According to r2SCAN and r2SCAN+rVV10, MgHgSe2 (R3m) has a maximum polar-mode LO frequency ω_LO of 310 cm^-1.

At the r2SCAN and r2SCAN+rVV10 level, In(IO3)2(OH)·H2O (P-1) shows a maximum polar-mode LO frequency ω_LO of 3755 cm^-1.

According to r2SCAN+U and HSE06, FeSO3 (R-3) has a maximum polar-mode LO frequency ω_LO of 994 cm^-1.

According to r2SCAN, silver aluminate (P63/mmc, hexagonal) has a maximum polar-mode LO frequency ω_LO of 820 cm^-1.

At the r2SCAN+U and HSE06 level, potassium nickel trichloride (P63cm, hexagonal) shows a maximum polar-mode LO frequency ω_LO of 284 cm^-1.

At the r2SCAN+U and HSE06 level, BiNi2InO6 (R3) shows a maximum polar-mode LO frequency ω_LO of 617 cm^-1.

At the r2SCAN level, Hf2Pt2GaSb (I-42d, tetragonal) shows a maximum polar-mode LO frequency ω_LO of 202 cm^-1.

At the r2SCAN level, holmium oxysulfate (C2/c, monoclinic) shows a maximum polar-mode LO frequency ω_LO of 1244 cm^-1.

At the r2SCAN level, tilasite (CaMg(AsO4)F) shows a maximum polar-mode LO frequency ω_LO of 893 cm^-1.

According to r2SCAN and r2SCAN+rVV10, RbYbI3 (Pnma, orthorhombic) has a maximum polar-mode LO frequency ω_LO of 131 cm^-1.

At the r2SCAN level, neodymium orthoantimonate (P21/c, monoclinic) shows a maximum polar-mode LO frequency ω_LO of 777 cm^-1.

According to r2SCAN, Sr2NbN3 (Cmc21, orthorhombic) has a maximum polar-mode LO frequency ω_LO of 846 cm^-1.

At the r2SCAN+rVV10 and HSE06 level, MnC10O2N8H8 (P-1, triclinic) shows a maximum polar-mode LO frequency ω_LO of 3210 cm^-1.

At the r2SCAN level, InGa2AlO6 (C2/c, monoclinic) shows a maximum polar-mode LO frequency ω_LO of 817 cm^-1.

At the r2SCAN level, Be2Si2AsP3 (C2, monoclinic) shows a maximum polar-mode LO frequency ω_LO of 606 cm^-1.

According to r2SCAN+U and HSE06, CaMnF6 (R-3, rhombohedral) has a maximum polar-mode LO frequency ω_LO of 721 cm^-1.